First-principles data

## rhombohedral Bi3 Sb1 Te6 (space group R-3m), bromine atom occupying a tellurium lattice site (Br_{Te}), ordered alloy, Wyckoff position 3a, coordinated by 6 Bi at an average distance of 3.26 Å
DD-RSH-CAM results
distance between Br and its nearest neighbor Bi in the +1 charge state: 3.33 Å
distance of the Br atom from the lattice site, charge +1: 0.00 Å